Relaxed structures from a DFT study of Bi on Y's site in Y2O3 (Ia-3)

They can include metastable forms and reference structures, such as a clean host or a free molecule. Learned potentials proposed many of the starting structures, and made any amorphous part.

A periodic cell (BiO96Y63, charge +1, net moment 1 μB), relaxed in HSE06:
160
Lattice="0 -10.6089 -10.6089 -10.6089 10.6089 0 10.6089 0 -10.6089" pbc="T T T"
O 6.797 -6.686 -20.177
O 9.595 -9.131 -19.854
O 1.365 -1.015 -19.74
Y 7.609 -5.301 -18.564
Y -2.318 0.001 -18.536
Y 5.304 -2.654 -18.217
Y 0.023 2.667 -18.199
O 9.233 -6.351 -17.406
O 3.923 -4.258 -17.401
O 1.387 1.044 -17.403
O 6.352 -6.792 -17.296
O 1.042 -3.813 -17.295
O -1.052 -1.492 -17.311
O 6.793 -3.923 -16.96
O 3.813 -1.377 -16.96
O -1.49 1.381 -16.978
Y 7.955 -7.607 -15.915
Y 5.305 -5.305 -15.914
Y 2.655 -3.001 -15.91
Y -2.654 -2.31 -15.909
Y 0.005 -0.004 -15.911
Y 2.657 2.304 -15.904
O 3.818 -6.687 -14.867
O -1.491 -3.926 -14.87
O 9.118 -3.924 -14.872
O 1.488 -1.382 -14.872
O -3.813 1.38 -14.873
O 4.259 -3.816 -14.532
O -4.26 -1.492 -14.535
O 6.347 -1.492 -14.533
O 1.043 1.487 -14.536
O -1.044 3.813 -14.535
O 3.924 -9.567 -14.422
O 6.687 -6.351 -14.426
O 1.38 -4.264 -14.423
O -1.38 -1.046 -14.431
O 3.927 1.044 -14.423
Y 5.309 -7.955 -13.61
Y 0.001 -2.654 -13.608
Y -2.309 -5.3 -13.264
Y 3.002 -5.306 -13.264
Y -2.998 0 -13.263
Y 2.304 -0.001 -13.26
Y 7.59 -0.023 -13.277
Y -2.303 5.294 -13.266
Y 0.002 -7.927 -12.928
Y -5.3 -2.655 -12.919
Y 5.295 -2.657 -12.913
Y 0.001 2.65 -12.913
O 1.382 -6.369 -12.1
O -3.925 -4.261 -12.101
O 6.686 -4.263 -12.101
O -6.701 -1.053 -12.102
O 3.927 -1.042 -12.097
O -1.381 1.045 -12.1
O 1.382 4.262 -12.097
O 4.259 -6.797 -11.986
O -1.045 -3.822 -11.99
O 1.046 -1.491 -11.991
O -4.262 1.487 -11.991
O 6.369 1.49 -11.991
O 4.264 3.813 -11.989
O -1.044 6.793 -11.995
O -1.492 -6.702 -11.662
O 3.814 -3.926 -11.654
O -3.821 -1.381 -11.655
O 6.794 -1.386 -11.654
O 1.491 1.381 -11.655
O -1.487 3.926 -11.652
O 1.479 -9.245 -11.624
Y 2.668 -7.59 -10.586
Y -0.003 -5.302 -10.605
Y 5.305 -5.305 -10.61
Y -2.653 -2.999 -10.609
Y -7.926 -2.319 -10.608
Y 2.65 -2.304 -10.609
Y -5.301 0.004 -10.614
Y 0.001 0 -10.61
Y 5.302 -0.005 -10.606
Y -2.649 2.303 -10.61
Y 7.927 2.318 -10.611
Y 2.654 2.999 -10.61
Y 0.005 5.301 -10.614
Y -2.667 7.59 -10.633
O 1.488 -3.927 -9.568
O -1.49 -1.382 -9.564
O -6.793 1.385 -9.565
O 3.822 1.38 -9.564
O -3.813 3.926 -9.565
O 1.493 6.701 -9.557
O -1.478 9.245 -9.595
O 1.045 -6.794 -9.224
O -4.263 -3.813 -9.23
O -6.368 -1.491 -9.228
O 4.263 -1.488 -9.228
O -1.045 1.49 -9.228
O 1.046 3.821 -9.229
O -4.258 6.796 -9.233
O -1.381 -4.263 -9.122
O 1.382 -1.045 -9.119
O -3.926 1.042 -9.122
O 6.702 1.052 -9.117
O -6.685 4.263 -9.118
O 3.926 4.26 -9.118
O -1.381 6.368 -9.119
Y 0 -2.65 -8.306
Y -5.294 2.656 -8.306
Y 5.301 2.654 -8.3
Y -0.001 7.926 -8.291
Y 2.304 -5.295 -7.953
Y -2.303 0 -7.96
Y 2.999 -0.001 -7.956
Y -3.001 5.306 -7.956
Y 2.31 5.3 -7.955
Y -7.589 0.023 -7.942
Y 0 2.653 -7.611
Y -5.308 7.954 -7.609
O -3.925 -1.045 -6.796
O 1.381 1.045 -6.788
O -1.379 4.263 -6.796
O -6.686 6.35 -6.793
O -3.923 9.567 -6.797
O 1.045 -3.814 -6.684
O -1.042 -1.487 -6.683
O -6.345 1.491 -6.686
O 4.261 1.491 -6.684
O -4.258 3.816 -6.687
O -3.817 6.686 -6.352
O 3.814 -1.38 -6.346
O -1.487 1.381 -6.347
O -9.117 3.923 -6.347
O 1.492 3.926 -6.349
Y 0.001 -5.305 -5.305
Y -2.656 -2.304 -5.315
Y -5.304 0 -5.305
Y -0.004 0.004 -5.308
Y 5.305 0 -5.305
Y 2.655 2.309 -5.31
Y -2.654 3 -5.309
Y -5.304 5.304 -5.305
Y 0.001 5.304 -5.305
Y -7.954 7.607 -5.304
O -3.812 1.376 -4.259
O -6.792 3.922 -4.259
O 1.491 -1.382 -4.241
O 1.053 1.492 -3.908
O -1.041 3.812 -3.924
O -6.35 6.792 -3.923
O -1.385 -1.045 -3.816
O -3.922 4.258 -3.818
O -9.232 6.35 -3.813
Y -0.022 -2.667 -3.02
Y -5.303 2.654 -3.003
Y 2.319 -0.002 -2.683
Y -7.608 5.3 -2.655
O -1.363 1.014 -1.479
O -9.594 9.13 -1.364
O -6.796 6.685 -1.042
Bi 0.001 0 0
Y -5.304 5.304 -0.001

A periodic cell (BiO96Y63), relaxed in HSE06:
160
Lattice="0 -10.6089 -10.6089 -10.6089 10.6089 0 10.6089 0 -10.6089" pbc="T T T"
O 6.799 -6.683 -20.175
O 9.566 -9.114 -19.84
O 1.383 -1.027 -19.732
Y 7.61 -5.303 -18.567
Y -2.303 0.005 -18.568
Y 5.304 -2.652 -18.217
Y 0.002 2.653 -18.219
O 9.23 -6.348 -17.409
O 3.927 -4.263 -17.397
O 1.382 1.044 -17.402
O 6.35 -6.793 -17.297
O 1.044 -3.816 -17.282
O -1.042 -1.483 -17.291
O 6.793 -3.922 -16.959
O 3.813 -1.382 -16.957
O -1.488 1.383 -16.96
Y 7.958 -7.608 -15.92
Y 5.305 -5.305 -15.914
Y 2.651 -3.002 -15.909
Y -2.652 -2.303 -15.915
Y 0 0 -15.914
Y 5.303 -0.002 -15.912
Y 2.653 2.303 -15.913
O 3.816 -6.687 -14.869
O -1.493 -3.923 -14.869
O 9.122 -3.922 -14.887
O 1.488 -1.383 -14.869
O -3.813 1.382 -14.871
O 4.259 -3.816 -14.531
O -4.261 -1.49 -14.536
O 6.348 -1.492 -14.532
O 1.042 1.482 -14.537
O -1.044 3.816 -14.546
O 3.926 -9.565 -14.424
O 6.682 -6.346 -14.432
O 1.379 -4.261 -14.419
O -1.382 -1.045 -14.426
O 3.923 1.043 -14.423
Y 5.306 -7.957 -13.611
Y -0.002 -2.653 -13.609
Y -2.304 -5.304 -13.261
Y 3 -5.307 -13.261
Y -3.003 -0.004 -13.263
Y 2.303 -0.006 -13.261
Y 7.607 -0.001 -13.262
Y -2.323 5.316 -13.281
Y 0 -7.956 -12.914
Y -5.303 -2.652 -12.914
Y 5.299 -2.654 -12.913
Y -0.011 2.633 -12.933
O 1.412 4.2 -12.156
O 1.38 -6.35 -12.099
O -3.924 -4.258 -12.101
O 6.672 -4.261 -12.098
O -6.682 -1.041 -12.101
O 3.922 -1.046 -12.098
O -1.383 1.027 -12.096
O 4.259 -6.798 -11.991
O -1.045 -3.815 -11.99
O 1.043 -1.495 -11.988
O -4.264 1.485 -11.991
O 6.349 1.488 -11.992
O 4.277 3.818 -11.993
O -1.104 6.85 -12.021
O 1.491 -9.228 -11.657
O -1.489 -6.685 -11.655
O 3.81 -3.926 -11.653
O -3.815 -1.382 -11.654
O 6.787 -1.377 -11.652
O 1.488 1.368 -11.654
O -1.545 3.894 -11.713
Y 2.652 -7.609 -10.61
Y -5.303 -5.302 -10.609
Y 0 -5.305 -10.61
Y 5.303 -5.307 -10.61
Y -2.652 -3 -10.61
Y -7.946 -2.291 -10.61
Y 2.651 -2.305 -10.607
Y -5.304 0 -10.61
Y 0.001 -0.002 -10.607
Y 5.305 0 -10.61
Y -2.662 2.291 -10.609
Y 7.958 2.305 -10.612
Y 2.672 2.981 -10.621
Bi 0 5.304 -10.61
Y -2.671 7.627 -10.599
O 1.489 -3.925 -9.564
O -1.491 -1.381 -9.563
O -6.793 1.382 -9.565
O 3.822 1.377 -9.568
O -3.811 3.922 -9.563
O -1.488 9.241 -9.565
O 1.547 6.716 -9.505
O 1.045 -6.794 -9.229
O -4.259 -3.811 -9.228
O -6.344 -1.485 -9.228
O 4.26 -1.488 -9.227
O -1.046 1.493 -9.227
O 1.104 3.759 -9.199
O -4.277 6.791 -9.227
O -1.38 -4.259 -9.12
O 1.381 -1.045 -9.116
O -3.927 1.041 -9.118
O 6.687 1.045 -9.121
O -6.685 4.258 -9.118
O 3.937 4.26 -9.121
O -1.41 6.408 -9.064
Y 0 -2.653 -8.305
Y -5.306 2.652 -8.305
Y 5.31 2.653 -8.307
Y 0.012 7.976 -8.287
Y 2.304 -5.305 -7.958
Y -7.606 0.004 -7.956
Y -2.305 -0.002 -7.957
Y 3.002 0.001 -7.957
Y -3.013 5.304 -7.947
Y 2.323 5.293 -7.938
Y -0.001 2.642 -7.597
Y -5.308 7.958 -7.607
O -3.926 -1.044 -6.795
O 1.382 1.04 -6.79
O -1.382 4.257 -6.798
O -6.686 6.349 -6.794
O -3.922 9.565 -6.797
O 1.047 -3.813 -6.686
O -1.045 -1.489 -6.687
O -6.348 1.49 -6.684
O 4.261 1.491 -6.687
O -4.263 3.813 -6.683
O -9.116 3.923 -6.35
O 3.814 -1.379 -6.349
O -1.491 1.377 -6.347
O 1.487 3.921 -6.333
O -3.82 6.686 -6.345
Y 0.002 -5.305 -5.306
Y -2.653 -2.302 -5.309
Y 0 0 -5.305
Y 5.306 0.002 -5.307
Y 2.654 2.301 -5.302
Y -2.653 3 -5.303
Y -5.304 5.304 -5.305
Y -0.002 5.305 -5.304
Y -7.956 7.609 -5.307
O 1.492 -1.377 -4.264
O -3.814 1.378 -4.262
O -6.789 3.923 -4.265
O 1.045 1.489 -3.923
O -1.047 3.813 -3.924
O -6.346 6.796 -3.928
O -1.382 -1.04 -3.821
O -3.922 4.26 -3.816
O -9.227 6.351 -3.812
Y 0.001 -2.642 -3.014
Y -5.301 2.651 -3.004
Y 2.305 0.002 -2.654
Y -7.596 5.305 -2.663
O -1.381 1.045 -1.494
O -9.562 9.116 -1.383
O -6.798 6.687 -1.048
Y -0.001 0.001 -0.003

A periodic cell (BiO96Y63), relaxed in HSE06:
160
Lattice="0 -10.6089 -10.6089 -10.6089 10.6089 0 10.6089 0 -10.6089" pbc="T T T"
O 6.795 -6.686 -20.174
O 9.566 -9.122 -19.837
O 1.384 -1.047 -19.731
Y 7.61 -5.306 -18.568
Y -2.302 -0.003 -18.567
Y 5.308 -2.655 -18.22
Y -0.003 2.649 -18.216
O 9.229 -6.351 -17.404
O 3.927 -4.263 -17.41
O 1.383 1.042 -17.407
O 6.353 -6.798 -17.296
O 1.046 -3.818 -17.298
O -1.042 -1.493 -17.297
O 6.799 -3.925 -16.96
O 3.817 -1.384 -16.96
O -1.489 1.377 -16.958
Y 7.959 -7.611 -15.917
Y 5.308 -5.305 -15.916
Y 2.655 -3.003 -15.921
Y -2.65 -2.303 -15.911
Y 0.003 -0.003 -15.917
Y 2.653 2.301 -15.916
O 3.82 -6.689 -14.887
O -1.487 -3.924 -14.87
O 9.125 -3.924 -14.875
O 1.493 -1.383 -14.872
O -3.812 1.376 -14.873
O 4.262 -3.817 -14.548
O -4.259 -1.49 -14.533
O 6.347 -1.483 -14.538
O 1.045 1.489 -14.536
O -1.04 3.812 -14.537
O 3.924 -9.57 -14.43
O 6.688 -6.352 -14.422
O 1.378 -4.264 -14.432
O -1.377 -1.045 -14.424
O 3.923 1.043 -14.427
Y 5.307 -7.969 -13.624
Y 0.002 -2.653 -13.612
Y -2.304 -5.304 -13.262
Y 2.982 -5.317 -13.282
Y -2.999 -0.003 -13.263
Y 2.303 0.002 -13.264
Y 7.609 0.004 -13.261
Y -2.29 5.302 -13.273
Y -0.004 -7.957 -12.913
Y -5.304 -2.655 -12.915
Y 5.294 -2.635 -12.934
Y 0.003 2.65 -12.915
O 6.717 -4.202 -12.156
O 1.37 -6.351 -12.099
O -3.923 -4.261 -12.1
O -6.685 -1.047 -12.104
O 3.923 -1.029 -12.097
O -1.376 1.04 -12.102
O 1.382 4.256 -12.102
O 4.204 -6.85 -12.02
O -1.044 -3.813 -11.992
O 1.042 -1.486 -11.992
O -4.257 1.492 -11.993
O 6.349 1.493 -11.989
O 4.26 3.814 -11.99
O -1.026 6.789 -11.994
O 1.483 -9.233 -11.652
O -1.494 -6.684 -11.653
O 3.76 -3.895 -11.715
O -3.812 -1.382 -11.657
O 6.795 -1.369 -11.655
O 1.49 1.38 -11.655
O -1.492 3.921 -11.657
Y 2.634 -7.629 -10.599
Y 0 -5.304 -10.611
Bi 5.305 -5.306 -10.611
Y -2.652 -3.002 -10.611
Y -7.955 -2.306 -10.612
Y 2.643 -2.293 -10.609
Y -5.304 -0.003 -10.613
Y 0.001 -0.002 -10.61
Y 5.306 0 -10.608
Y -2.64 2.29 -10.611
Y 7.957 2.303 -10.608
Y 2.654 2.998 -10.61
Y 0.003 5.301 -10.61
Y -2.632 7.626 -10.622
O 1.495 -3.924 -9.564
O -1.488 -1.383 -9.566
O -6.792 1.366 -9.567
O 3.814 1.379 -9.564
O 1.497 6.681 -9.567
O -1.481 9.23 -9.568
O -3.757 3.892 -9.506
O 1.029 -6.793 -9.228
O -4.258 -3.817 -9.23
O -6.346 -1.497 -9.232
O 4.259 -1.495 -9.228
O -1.039 1.483 -9.229
O 1.046 3.81 -9.229
O -4.197 6.851 -9.198
O -1.379 -4.259 -9.119
O 1.379 -1.043 -9.119
O -3.92 1.026 -9.124
O 6.687 1.044 -9.117
O -6.715 4.198 -9.065
O 3.926 4.258 -9.121
O -1.366 6.347 -9.122
Y -0.001 -2.653 -8.306
Y -5.292 2.632 -8.288
Y 5.306 2.651 -8.306
Y 0.007 7.954 -8.308
Y -7.606 -0.007 -7.959
Y -2.3 -0.005 -7.957
Y 3.001 0 -7.958
Y 2.306 5.301 -7.959
Y 2.292 -5.305 -7.948
Y -2.98 5.315 -7.939
Y 0 2.651 -7.609
Y -5.304 7.966 -7.597
O -3.921 -1.046 -6.794
O 1.38 1.042 -6.796
O -1.376 4.261 -6.788
O -6.686 6.349 -6.8
O -3.922 9.567 -6.79
O 1.042 -3.815 -6.684
O -1.042 -1.492 -6.684
O -6.345 1.481 -6.683
O 4.261 1.488 -6.688
O -4.259 3.815 -6.674
O 3.814 -1.379 -6.347
O -1.49 1.38 -6.349
O -9.123 3.921 -6.346
O 1.49 3.921 -6.35
O -3.817 6.686 -6.333
Y 0.001 -5.306 -5.306
Y -2.651 -2.304 -5.305
Y -5.303 -0.001 -5.306
Y 0 0 -5.304
Y 5.306 -0.002 -5.306
Y 2.652 2.3 -5.31
Y -2.653 3 -5.3
Y -5.306 5.302 -5.305
Y 0.001 5.303 -5.306
Y -7.956 7.608 -5.304
O 1.491 -1.38 -4.263
O -3.815 1.382 -4.261
O -6.797 3.922 -4.261
O 1.044 1.49 -3.924
O -1.044 3.815 -3.923
O -6.35 6.795 -3.925
O -1.381 -1.045 -3.814
O -3.925 4.26 -3.811
O -9.226 6.348 -3.817
Y 0.005 -2.653 -3.005
Y -5.306 2.652 -3.001
Y 2.304 0 -2.654
Y -7.608 5.303 -2.653
O -1.382 1.044 -1.49
O -9.563 9.119 -1.384
O -6.792 6.683 -1.047
Y 0.001 -0.001 -0.001
Y -5.303 5.303 -0.002

A periodic cell (BiO96Y63, charge -1, net moment 1 μB), relaxed in HSE06:
160
Lattice="0 -10.6089 -10.6089 -10.6089 10.6089 0 10.6089 0 -10.6089" pbc="T T T"
O 6.794 -6.682 -20.171
O 9.523 -9.125 -19.818
O 1.368 -1.057 -19.696
Y 7.609 -5.302 -18.563
Y -2.305 0 -18.562
Y 5.306 -2.645 -18.214
Y -0.002 2.65 -18.23
O 9.228 -6.351 -17.408
O 3.924 -4.258 -17.405
O 1.377 1.047 -17.401
O 6.345 -6.792 -17.296
O 1.04 -3.817 -17.287
O -1.036 -1.492 -17.284
O 6.799 -3.919 -16.957
O 3.811 -1.378 -16.951
O -1.487 1.381 -16.949
Y 7.961 -7.603 -15.911
Y 0.002 -5.312 -15.904
Y 5.311 -5.299 -15.911
Y 2.651 -3 -15.915
Y -2.643 -2.313 -15.916
Y 0 0.002 -15.915
Y 2.648 2.303 -15.917
O 3.819 -6.673 -14.875
O -1.487 -3.923 -14.867
O 9.126 -3.914 -14.877
O 1.492 -1.38 -14.868
O -3.784 1.38 -14.873
O 4.019 -9.528 -14.578
O 4.259 -3.808 -14.536
O -4.249 -1.494 -14.545
O 6.336 -1.491 -14.538
O 1.043 1.49 -14.532
O -1.041 3.818 -14.533
O 6.688 -6.344 -14.425
O 1.381 -4.255 -14.426
O -1.374 -1.048 -14.423
O 3.919 1.043 -14.423
Y 5.306 -7.952 -13.6
Y 0.002 -2.653 -13.609
Y -2.305 -5.304 -13.259
Y 3.005 -5.301 -13.262
Y -2.992 -0.001 -13.265
Y 2.302 0.002 -13.262
Y 7.588 0.001 -13.263
Y -2.292 5.32 -13.267
Bi 2.57 -10.316 -13.06
Y -0.03 -7.952 -12.886
Y -5.281 -2.681 -12.923
Y 5.302 -2.65 -12.914
Y 0 2.654 -12.914
O 1.384 -6.329 -12.104
O -3.918 -4.27 -12.088
O 6.682 -4.257 -12.107
O 3.92 -1.041 -12.103
O -1.372 1.043 -12.101
O 1.382 4.254 -12.1
O 4.29 -6.742 -11.998
O -1.043 -3.811 -11.989
O 1.042 -1.488 -11.991
O -6.602 -1.146 -12.038
O -4.236 1.492 -11.994
O 6.325 1.491 -11.985
O 4.261 3.807 -11.987
O -1.056 6.781 -11.996
O 3.815 -3.911 -11.653
O -3.788 -1.38 -11.658
O 6.788 -1.384 -11.652
O 1.489 1.38 -11.655
O -1.487 3.922 -11.657
O -1.504 -6.676 -11.643
O 1.261 -9.112 -11.426
Y 2.67 -7.61 -10.626
Y 0.007 -5.303 -10.604
Y 5.307 -5.297 -10.611
Y -2.647 -2.998 -10.604
Y -7.968 -2.328 -10.597
Y 2.648 -2.303 -10.61
Y -5.299 0.013 -10.608
Y -0.001 -0.001 -10.608
Y 5.298 -0.003 -10.609
Y 10.56 -0.042 -10.609
Y -2.645 2.306 -10.611
Y 7.947 2.298 -10.605
Y 2.648 2.999 -10.61
Y 0 5.311 -10.621
Y 5.302 5.302 -10.607
Y -2.65 7.6 -10.617
O 1.489 -3.918 -9.571
O -1.486 -1.378 -9.565
O 3.807 1.376 -9.578
O -3.81 3.925 -9.566
O -6.789 1.383 -9.546
O 1.489 6.67 -9.55
O -1.528 9.206 -9.529
O 1.045 -6.777 -9.222
O -4.262 -3.812 -9.226
O -6.349 -1.479 -9.209
O 4.258 -1.498 -9.234
O -1.039 1.491 -9.233
O 1.041 3.812 -9.233
O -4.251 6.791 -9.231
O -1.38 -4.255 -9.114
O 1.379 -1.045 -9.12
O 6.672 1.039 -9.117
O -3.918 1.052 -9.119
O -6.678 4.258 -9.125
O 3.92 4.259 -9.12
O -1.379 6.336 -9.124
Y -0.001 -2.646 -8.292
Y -5.303 2.653 -8.305
Y 5.303 2.653 -8.317
Y -0.006 7.949 -8.297
Y 2.301 -5.312 -7.964
Y -7.615 -0.001 -7.96
Y 3.001 -0.005 -7.956
Y -2.997 5.301 -7.959
Y 2.302 5.304 -7.958
Y -2.299 0.006 -7.948
Y -0.004 2.653 -7.61
Y -5.302 7.944 -7.617
O -3.929 -1.036 -6.794
O 1.385 1.06 -6.807
O -1.379 4.269 -6.789
O -6.673 6.334 -6.815
O -3.904 9.539 -6.815
O 1.044 -3.845 -6.708
O -1.061 -1.474 -6.692
O -6.35 1.494 -6.681
O 4.272 1.482 -6.733
O -4.257 3.812 -6.687
O 3.842 -1.388 -6.365
O -1.502 1.399 -6.361
O 1.489 3.937 -6.363
O -9.119 3.917 -6.349
O -3.808 6.677 -6.349
Y 5.346 -0.005 -5.357
Y 0.006 -5.298 -5.304
Y -2.639 -2.292 -5.301
Y -5.309 0.002 -5.307
Y 0.023 0.013 -5.267
Y 2.663 2.324 -5.342
Y -2.654 3.004 -5.304
Y -5.309 5.301 -5.311
Y -7.967 7.604 -5.317
O 1.339 -1.508 -4.479
O -3.825 1.387 -4.263
O -6.795 3.917 -4.264
O 1.051 1.616 -3.946
O -1.07 3.831 -3.917
O -6.337 6.781 -3.927
O -1.402 -1.021 -3.803
O -3.933 4.266 -3.811
O -9.217 6.321 -3.813
Y 0.043 -2.605 -3.016
Y -5.311 2.653 -3.002
Y -7.607 5.301 -2.656
O -1.433 1.039 -1.49
O -9.616 9.03 -1.276
O -6.795 6.658 -1.041

A periodic cell (BiO96Y63, charge -2), relaxed in HSE06:
160
Lattice="0 -10.6089 -10.6089 -10.6089 10.6089 0 10.6089 0 -10.6089" pbc="T T T"
O 6.794 -6.683 -20.182
O 9.562 -9.122 -19.832
O 1.391 -1.048 -19.734
Y 7.61 -5.304 -18.573
Y -2.303 -0.013 -18.566
Y 5.312 -2.655 -18.222
Y -0.009 2.656 -18.21
O 9.223 -6.347 -17.403
O 3.926 -4.258 -17.442
O 1.383 1.038 -17.414
O 6.358 -6.8 -17.329
O 1.048 -3.821 -17.305
O -1.038 -1.501 -17.297
O 6.807 -3.917 -16.981
O 3.82 -1.391 -16.962
O -1.485 1.367 -16.962
Y 5.298 -10.598 -15.902
Y 7.956 -7.607 -15.928
Y 5.304 -5.306 -15.935
Y 10.597 -5.298 -15.902
Y 2.66 -3.007 -15.93
Y -2.657 -2.296 -15.905
Y 0.006 -0.006 -15.919
Y 5.304 -0.007 -15.908
Y 2.653 2.302 -15.927
O 3.843 -6.684 -14.912
O -1.488 -3.919 -14.867
O 9.117 -3.926 -14.87
O 1.5 -1.384 -14.875
O -3.798 1.382 -14.87
O 4.279 -3.808 -14.612
O 6.709 -6.326 -14.525
O 1.362 -4.26 -14.461
O -4.262 -1.489 -14.528
O 6.339 -1.467 -14.537
O 1.049 1.485 -14.546
O -1.043 3.798 -14.532
O 3.926 -9.565 -14.422
O -1.368 -1.049 -14.428
O 3.918 1.047 -14.426
Y 5.363 -7.917 -13.581
Y 0.013 -2.653 -13.611
Y -2.304 -5.301 -13.26
Y 2.936 -5.309 -13.281
Y -3.003 -0.015 -13.26
Y 2.296 0.008 -13.257
Y 7.596 0.008 -13.253
Y -2.334 5.246 -13.221
Y -0.008 -7.949 -12.901
Y -5.306 -2.659 -12.915
Y 5.235 -2.624 -12.934
Y 0.015 2.653 -12.911
O 6.77 -4.031 -12.253
O 4.031 -6.948 -12.074
O 1.313 -6.334 -12.094
O -3.926 -4.268 -12.099
O -6.692 -1.068 -12.112
O 3.916 -0.958 -12.079
O -1.382 1.043 -12.116
O 1.415 4.251 -12.105
O -1.051 -3.802 -11.994
O 1.023 -1.467 -11.993
O -4.283 1.388 -12.013
O 6.345 1.515 -11.983
O 4.268 3.814 -11.988
O -1.002 6.766 -11.989
O 3.581 -3.772 -11.931
O -3.809 -1.415 -11.663
O 1.489 1.386 -11.651
O 1.467 -9.232 -11.643
O -1.516 -6.679 -11.649
O 6.789 -1.313 -11.639
O -1.388 3.9 -11.631
Bi -4.874 4.875 -11.039
Y -2.692 2.333 -10.668
Y 0.007 -10.603 -10.609
Y -0.003 -5.294 -10.605
Y -2.651 -3.002 -10.61
Y -7.955 -2.308 -10.617
Y 2.648 -2.318 -10.631
Y -5.304 -0.021 -10.609
Y -0.012 0.012 -10.602
Y 5.3 0.003 -10.598
Y 7.956 2.304 -10.605
Y 2.659 2.998 -10.608
Y 0.021 5.305 -10.61
Y -2.633 7.672 -10.614
Y 2.624 -7.63 -10.539
O 1.485 -3.921 -9.551
O -1.495 -1.381 -9.564
O -6.801 1.301 -9.584
O 3.808 1.387 -9.551
O 1.528 6.683 -9.563
O -1.452 9.247 -9.565
O -3.662 3.839 -9.335
O 0.958 -6.774 -9.221
O -4.259 -3.819 -9.236
O -6.351 -1.528 -9.23
O 4.246 -1.485 -9.225
O -1.044 1.491 -9.231
O 1.067 3.802 -9.222
O -1.387 -4.246 -9.113
O 1.36 -1.031 -9.107
O -3.925 1.002 -9.147
O 6.689 1.051 -9.106
O 3.931 4.259 -9.123
O -1.301 6.33 -9.113
O -3.983 7.027 -9.077
O -6.837 3.983 -8.886
Y 0.003 -2.649 -8.296
Y 5.305 2.651 -8.307
Y 0.016 7.948 -8.312
Y -5.3 2.632 -8.241
Y 2.318 -5.327 -7.953
Y -7.602 -0.017 -7.965
Y -2.307 0.011 -7.97
Y 2.992 -0.003 -7.954
Y 2.308 5.297 -7.959
Y -2.979 5.374 -7.928
Y -0.015 2.657 -7.613
Y -5.282 7.961 -7.623
O -3.923 -1.04 -6.793
O 1.372 1.049 -6.788
O -1.377 4.27 -6.772
O -6.689 6.362 -6.79
O -3.921 9.586 -6.771
O 1.03 -3.803 -6.665
O -1.049 -1.484 -6.676
O -6.349 1.452 -6.666
O 4.26 1.495 -6.685
O -4.275 3.819 -6.618
O 3.802 -1.36 -6.335
O -1.499 1.388 -6.345
O -9.142 3.92 -6.327
O 1.488 3.923 -6.344
O -3.835 6.693 -6.263
Y -2.657 -2.308 -5.289
Y -0.006 0.006 -5.298
Y 2.665 2.307 -5.294
Y -2.66 3.013 -5.296
Y -5.315 5.309 -5.302
Y -0.006 5.305 -5.312
Y -7.96 7.617 -5.308
O 1.483 -1.372 -4.255
O -3.821 1.388 -4.258
O -6.807 3.919 -4.254
O 1.041 1.499 -3.916
O -1.047 3.821 -3.916
O -6.363 6.801 -3.917
O -1.389 -1.041 -3.805
O -3.93 4.264 -3.789
O -9.228 6.349 -3.81
Y -0.011 -2.666 -2.997
Y -5.309 2.653 -3
Y -7.607 5.303 -2.654
Y 2.308 0.015 -2.647
O -1.389 1.047 -1.484
O -9.57 9.121 -1.381
O -6.79 6.677 -1.046
Y -5.302 5.302 -0.003
